First-principles data

Within at 0 K, r²SCAN, Li₂CaZrSe₄ [C2] is found to have a largest component of the clamped Pockels tensor of 9.89 pm/V, a clamped Pockels figure of merit n³r maximised over direction of 180.5 pm/V and a max. n³r^S/ε (ε parallel to the field) of 8.53 pm/V.

Within at 0 K, r²SCAN, CsNb₂HO₅ [Pna2₁] is found to have a largest component of the clamped Pockels tensor of 36.49 pm/V, a clamped Pockels figure of merit n³r maximised over direction of 369.3 pm/V and a max. n³r^S/ε (ε parallel to the field) of 5.92 pm/V.

Na₂TiF₆ (sodium hexafluorotitanate) [P321] was studied in at 0 K, r²SCAN, where its largest component of the clamped Pockels tensor equals 0.27 pm/V, its clamped Pockels figure of merit n³r maximised over direction equals 0.8 pm/V and its max. n³r^S/ε (ε parallel to the field) equals 0.14 pm/V.

Na₂CaZrO₄ [P1] was studied in at 0 K, r²SCAN, where its largest component of the clamped Pockels tensor equals 38.11 pm/V, its clamped Pockels figure of merit n³r maximised over direction equals 254.7 pm/V and its max. n³r^S/ε (ε parallel to the field) equals 5.50 pm/V.

Within at 0 K, r²SCAN+rVV10, beta-silver tetraiodomercurate is found to have a largest component of the clamped Pockels tensor of 14.42 pm/V, a clamped Pockels figure of merit n³r maximised over direction of 173.1 pm/V and a max. n³r^S/ε (ε parallel to the field) of 19.43 pm/V.

Within at 0 K, r²SCAN, K₂TeS₂ [Imm2] is found to have a largest component of the clamped Pockels tensor of 37.46 pm/V, a clamped Pockels figure of merit n³r maximised over direction of 552.1 pm/V and a max. n³r^S/ε (ε parallel to the field) of 38.57 pm/V.

Within at 0 K, r²SCAN, Cs₂TeSeS [Cm] is found to have a largest component of the clamped Pockels tensor of 29.39 pm/V, a max. n³r^S of 356.4 pm/V and a max. n³r^S/ε (ε parallel to the field) of 35.63 pm/V.

LaYS₃ (lanthanum yttrium sulfide) [R3c] was studied in at 0 K, r²SCAN, where its largest component of the clamped Pockels tensor equals 1.65 pm/V, its clamped Pockels figure of merit n³r maximised over direction equals 22.2 pm/V and its max. n³r^S/ε (ε parallel to the field) equals 1.44 pm/V.